- CoAl5 in P-3m1, (10-10) surface, 9.7 Å film: r2SCAN meta-GGA surface energy 1.16 J m⁻²